SiH2Cl2 adsorbed on Si-terminated Mo3Si(110) precovered with 3.7 N(CH3)2 per nm², 1.35 nm² cell / r2SCAN+rVV10//rev-vdW-DF2 (remark: the same calculation in rev-vdW-DF2 missed its lab check on clean surfaces; the layer rearranges into a higher form than its reference, and a lower one may exist; the search may have missed a lower arrangement of the layer) / adsorption energy (negative if bound): -1.44 eV
amorphous In-Ga oxide (In:Ga = 2:1), In atom (bonded to 6 O at 2.09 to 2.31 Å), defect-free, quenched sample 3 / r²SCAN (remark: such values missed their lab check, which had only other elements; a learned potential made the glass) / quadrupole coupling C_Q of ¹¹⁵In: -121 MHz / field-gradient asymmetry η: 0.41
AlMeCl2 adsorbed on bare monoclinic HfO2(-111), molecular adsorbate, areal density 0.76 nm⁻² / r2SCAN+rVV10 / net Bader charge on the adsorbate: 0.10 e / vacuum level shift on adsorption: 0.32 eV
WBr₅ + HN(CH₃)₂ → W(N(CH₃)₂)Br₄ + HBr (protonolysis, gas phase) / PBE0-D3(BJ)//ωB97X-D3(BJ) (remark: the same calculation in ωB97M-V missed its lab check on activation energies; strong spin-orbit coupling is left out) / activation enthalpy at 298 K (from separated reactants, doublet path): 15.6 kJ/mol
bare Rh(111), ordered monolayer of the thiol C11H25NS (R-SH → RS* + ½ H2, R = 11-aminoundecyl), 4.6 molecules per nm², 2 per cell / r2SCAN+rVV10 on rev-vdW-DF2 geometries (remark: not checked against measurements) / reaction energy per molecule (from the uncoated surface and the gas, negative if favourable): -3.11 eV / work function of the uncoated surface: 5.25 eV
wurtzite BeO, missing Be atom (v(Be)), M_tot = 3 μ_B at q = +1, M_tot = 2 μ_B at q = 0 / DD-r2SCAN / transition level above valence band (+1/0): 2.29 eV / transition level below conduction band (+1/0): 9.42 eV
wurtzite-phase ZnO(0001) film with top and bottom RuAl(110) electrodes shorted together, film thickness 8 cation planes, CsCl-structured RuAl strained in-plane to match the film, atomically sharp interfaces, single-domain state / r2SCAN+rVV10 (remark: not checked against measurements) / mean out-of-plane polar cation-anion offset in the bulk: 0.63 Å
In-Ga-O in the amorphous phase (In:Ga at. ratio 1:2), O atom (bonded to 1 In and 2 Ga; 3.20 Å from the defect) at an O vacancy with one H 3.4 Å away (charge +1; as H on metal; the missing O was bonded to 1 In and 3 Ga; the metals nearest to the vacant site are Ga at 1.8 Å, Ga at 2.0 Å, Ga at 2.2 Å, In at 2.7 Å and Ga at 3.3 Å) / r²SCAN (remark: not checked against measurements; a learned potential made the glass; without the cell's charged background, about 0.2 eV higher per unit of positive charge; with the core hole its sign may differ) / initial-state O 1s binding-energy shift (relative to its element's mean in the defect-free film): 0.32 eV / initial-state O 1s binding-energy shift (relative to the same atom without the defect): -0.06 eV
In-Ga-O in the amorphous phase (In:Ga at. ratio 1:5), H atom (neighbours Ga at 1.72 Å (which has 4 O), In at 1.84 Å (4 O); nearest O at 2.38 and 2.42 Å) at an O vacancy with one H 3.9 Å away (charge 0; as H on metal; the missing O was bonded to 1 In and 2 Ga; the metals nearest to the vacant site are Ga at 1.8 Å, In at 1.8 Å, Ga at 2.3 Å, In at 3.3 Å and Ga at 3.5 Å) / LAK on r2SCAN geometries (remark: a learned potential made the glass; this form is never the stable one in HSE06) / net s spin on the atom (in its PAW sphere): 0.001 electrons
Cu (space group Fm3̄m, #225), substitutional-interstitial V-N pair (V on the Cu site), supercell of 108 sites, pair distance 4.08 Å, 1 shared host neighbour, N with 6 neighbouring Cu / PBEsol on rescaled r2SCAN geometries (remark: not checked against measurements; may not be converged with the k-mesh) / binding energy (positive if they attract): 0.022 eV
In-Zn-O in the amorphous phase (In:Zn at. ratio 1:3), In atom (bonded to 6 O at 2.08 to 2.34 Å), quenched, defect-free, sample ID 5 / HSE06 on r2SCAN geometries (remark: such values missed their lab check, which had only other elements; a learned potential made the glass) / quadrupole coupling C_Q of ¹¹⁵In: -229 MHz
anatase O₂Ti (space group I4₁/amd, #141), Mg-for-Ti substitution paired with H at an interstitial site (Mg(Ti)–Hᵢ), charge 0, spin 1/2, about Cs symmetry, nucleus: O with 3 Ti at 1.93 to 1.99 Å, 2.71 Å from the atom with the most spin, mean of 2 alike / DD-PBE0 on HSE06 geometries (remark: this charge is never the stable one) / isotropic ¹⁷O hyperfine coupling a: -8.65 MHz / axial ¹⁷O hyperfine coupling b (A∥ = a + 2b): -7.23 MHz / quadrupole coupling eQVzz/h of ¹⁷O: -1.13 MHz / net spin on the atom (in its Voronoi cell): 0.042 electrons
otherwise H-covered Si(001)-2×1, with one Ga atom just under the site, reaction B2H6(g) → BH3* + BH3(g) (dissociative adsorption) at the two atoms of one dimer (bare Si and bare Si), 2.36 nm² cell / rev-vdW-DF2//r2SCAN+rVV10 (remark: r2SCAN+rVV10 missed its lab check on barriers; a lower path may exist; no saddle was found; the path ends above the lowest product, and the step's own rise may be far lower) / overall barrier (largest rise from any state to a later one, desorption included): 1.37 eV
Zn segregated to the coincidence interface between Mo(110) and TiN(001), one impurity atom per 0.84 nm², near-coincidence match of 12:10 surface cells, in-plane rotation 26.2°, misfit accommodated by straining TiN -1.9% and -4.1% / r²SCAN (remark: this method missed its lab check; an idealized interface, with no sites tried inside the TiN; the fracture surfaces are metastable) / Rice-Wang change in the work of separation per solute atom (negative if embrittling) (solute on the TiN fracture surface): 1.38 eV / change in the work of separation per area (solute on the TiN fracture surface): 0.26 J/m²
the second transition state in the aqueous cleavage of the Sn-O bond of SnF3-OSn(OH)3 (a cluster model of SnO2) by HF with H3O⁺, 3 further explicit waters, etchant at 1 mol/L, its parts already together, a path on which the metal first binds the new group; at this point: Sn-O breaks / B3LYP-D4/C-PCM / Sn-O distance (bond to the leaving group): 2.943 Å / magnitude of the imaginary frequency: 94 cm-1
amorphous La2Si2O7, reaction Si-O + HF → Si-F + H-O of one molecule with one Si-O bond, at one 1.61 Å bond picked for a low transition state, with the attacked Si bonded to 4 O, and the leaving O to 1 Si and 2 La at angles of 121° and 125° to the bond / r2SCAN+rVV10 (remark: this method missed its lab check on reaction energies; a learned potential made the glass; other bonds change too; the search is unsure in glasses with a metal; the attacked bond doesn't fully break) / reaction energy (from the free gas and the empty glass, negative if favourable): -0.68 eV
AlF₃, knocked-on fluorine atom, α-AlF₃ structure, PKA bonded to 2 Al, 176-atom cell, T = 0 K, PKA direction [-0.58 -0.37 0.94 1], 82° off the closest bond direction, path passing 0.9 Å from the F atom 2.8 Å downstream, one run with E_PKA = 18.8 eV / r2SCAN molecular dynamics / kinetic energy of the struck atom (at 30.89 fs): 2.06 eV / kinetic energy of the struck atom (at 44.8 fs): 0.23 eV / kinetic energy of the struck atom (at 69.83 fs): 0.73 eV / kinetic energy of the struck atom (at 101.85 fs): 0.33 eV / kinetic energy of the struck atom (at 152.94 fs): 0.33 eV / kinetic energy of the struck atom (at 226.49 fs): 0.10 eV
wurtzite GaN (space group P63mc), B on Ga's site next to Cd on Ga's site, charge -1, C1 symmetry, local vibrational mode: the highest of 7, mainly a stretch of N-B / r²SCAN / isotope shift of the harmonic wavenumber (¹⁰B in place of ¹¹B at the defect's B): 22.2 cm-1 / isotope shift of the harmonic wavenumber (¹⁵N in place of ¹⁴N at an N 1.57 Å from the defect's B): -6.9 cm-1
a bilayer of ZrSSe (Se-Zr-S from the bottom) on SnSe2 midway between AbC AbC and AbC BcA stacking, sites lettered from the bottom, anions in capitals, strained to a common lattice / optB86b-vdW (remark: not checked against measurements; sensitive to the choice of valence shells) / energy relative to AbC AbC stacking: 25.40 meV per unit cell / interlayer spacing between the facing atomic planes: 3.134 Å
gas-phase proton-transfer reaction ScCl₃ + CH₃CH₂OH → Sc(CH₃CH₂O)Cl₂ + HCl / collision-limit rate theory on PBE0-D3(BJ)//ωB97X-D3(BJ) (remark: the same calculation in ωB97M-V missed its lab check on rates; no saddle was found, and the real rate may be far lower; the pair may be trapped as a complex) / log10 of an upper bound on the rate constant in cm³ molecule⁻¹ s⁻¹ (100 °C, high-pressure limit): -11.0 / log10 of an upper bound on the rate constant in cm³ molecule⁻¹ s⁻¹ (200 °C, high-pressure limit): -10.7 / log10 of an upper bound on the rate constant in cm³ molecule⁻¹ s⁻¹ (300 °C, high-pressure limit): -10.4 / log10 of an upper bound on the rate constant in cm³ molecule⁻¹ s⁻¹ (400 °C, high-pressure limit): -10.3
a-InGaZnO (In:Ga:Zn = 2:3:1), O atom (bonded to 2 In and 1 Ga; 3.72 Å from the defect) at an O vacancy (charge +2; the missing O was bonded to 4 In; nearest metals In at 2.2 Å, In at 2.4 Å, In at 2.6 Å, Ga at 2.7 Å and In at 2.8 Å) / LAK on r2SCAN geometries (remark: such values missed their lab check; a learned potential made the glass) / quadrupole coupling C_Q of ¹⁷O: 5.32 MHz
gas-phase dissociation BMe3(OMe2) → BMe3 + Me2O / ωB97M-V//ωB97X-D3(BJ) (remark: not checked against measurements) / bond dissociation energy at 0 K: 0.18 eV
4H-CSi (space group P6₃mc, #186), C antisite on the Si site paired with a S-for-C substitution (C(Si)–S(C)), 4H polytype, charge +1, spin 1/2, on the hexagonal site of C and the quasi-cubic site of Si, about Cs symmetry, nucleus: S with 3 Si at 2.13 to 2.15 Å, part of the defect, 2.45 Å from the atom with the most spin / HSE06 / quadrupole coupling eQVzz/h of ³³S: 15.2 MHz / field-gradient asymmetry η: 0.13 / net spin on the atom (in its Voronoi cell): 0.042 electrons / net s spin on the atom (in its PAW sphere): 0.008 electrons / net p spin on the atom (in its PAW sphere): 0.010 electrons / net d spin on the atom (in its PAW sphere): 0.006 electrons
a single Pd adatom at a close-packed step of Ag(100) / PBEsol (remark: the same calculation in r2SCAN+rVV10 missed its lab check on barriers) / hopping barrier on the upper terrace: 0.870 eV / hopping barrier along the step's foot: 0.486 eV / barrier for descending the step by a hop, from its upper edge: 1.193 eV / Ehrlich-Schwoebel barrier by a hop (descent saddle less terrace saddle): 0.306 eV / barrier for descending the step by exchange, from its upper edge: 0.492 eV / Ehrlich-Schwoebel barrier by exchange (descent saddle less terrace saddle): -0.395 eV
the intermediate in the aqueous cleavage of the Si-H bond of Si(SiH3)3-H (a cluster model of silicon) by HF, 4 further explicit waters, etchant at 1 mol/L, associative path; at this point: adduct / B3LYP-D4/C-PCM / Si-H distance (bond to the leaving group): 1.492 Å / Si-F distance (new bond): 1.927 Å / angle between the new bond and the bond to the leaving group: 86 degrees
cubic In₂O₃, Au-for-In substitution (Au(In)), In site, CN = 6 (O), d_avg = 2.18 Å, M = 1 μB (q = +1), 0 μB (q = 0), metastable at q = 0 / r2SCAN + one-dimensional multiphonon theory with HSE06 coupling (remark: one charge is never the lowest (negative U); other routes probably dominate; such values missed their lab check badly, and real capture can be far faster) / direct multiphonon capture cross-section at 300 K (electron capture at charge +1): 2.7e-16 cm²
Si₃W₅ (space group I4/mcm, #140), W₅Si₃-type, (010)[001] shear, other stress components relaxed / RPBE / true shear stress (at 1.4% shear strain): 1.39 GPa / true shear stress (at 3.5% shear strain): 3.47 GPa / true shear stress (at 7% shear strain): 6.89 GPa / true shear stress (at 10.5% shear strain): 10.0 GPa / true shear stress (at 14% shear strain): 12.7 GPa / true shear stress (at 17.5% shear strain): 14.8 GPa
TiSi₂(131) surface step SiClI(ad) → SiCl(ad) + I(ad) (Strukturbericht C54, Si/Ti-terminated, cell edges a < b < c) / rev-vdW-DF2 (remark: not checked against measurements) / reaction energy (each species adsorbed separately): -0.03 eV
clean Si(001)-(2×1) surface, band of the symmetric Ge-H stretch of GeH2 bonded to two Ge (one mode per cell) at the reacting site after the step Ge2H6(g) → Ge2H5* + H* (at the two atoms of one dimer (bare Si and bare Ge)), lateral cell size 2.4 nm² / PBEsol (remark: the product may have lower forms) / harmonic wavenumber: 2044 cm-1
a-InGaZnO (In:Ga:Zn = 1:3:2), Ga atom (with a share of the trapped electrons; neighbours O at 1.84, 1.95 and 2.05 Å; nearest metal Zn at 2.45 Å; 1.38 Å from the defect) at an O vacancy (charge 0; the missing O was bonded to 1 Ga and 3 Zn; nearest metals Zn at 1.2 Å, Ga at 1.4 Å, Zn at 3.0 Å, Zn at 3.2 Å and Ga at 3.2 Å) / r²SCAN (remark: a learned potential made the glass; includes a lasting rearrangement of the glass) / gain of s electrons in the atom's sphere (relative to the same atom without the defect): 0.14
the reaction Hf(HN(CH3)2)(N(CH3)2)2N* → Hf(N(CH3)2)2N* + HN(CH3)2* on Hf/N-terminated HfN(100) / harmonic transition-state theory on optB88-vdW//rev-vdW-DF2 (remark: the same calculation in rev-vdW-DF2 missed its lab check on barriers; no saddle, and the path may rise further) / log10 of the forward rate constant in s⁻¹ (200 °C): 3.8 / log10 of the forward rate constant in s⁻¹ (300 °C): 5.7 / log10 of the forward rate constant in s⁻¹ (400 °C): 7.0 / log10 of the backward rate constant in s⁻¹ (300 °C, per site at unit coverages): 6.3
RuCl₂* + H* -> RuCl* + HCl* on Al/Ru-terminated RuAl (110) / RPBE//rev-vdW-DF2 (remark: the barrier may be too low, as DFT didn't follow the whole path; the saddle is mainly another motion than the bond's breaking) / activation barrier from the separately adsorbed reactants: 1.88 eV